According to r2SCAN+rVV10, CF/monolayer MoS₂, freestanding (molecularly adsorbed at 0.72 per nm²) has a shortest C_ads–S_surf bond distance of 1.85 Å and a largest change in C–F bond distance upon adsorption of 0.051 Å.
At the ωB97M-V//ωB97X-D3(BJ) level, the gas-phase dissociation ZnCl2(OMe2)⁺ → ZnCl2⁺ + Me2O (remark: not checked against measurements) shows a ΔE of dissociation at 0 K of 2.38 eV.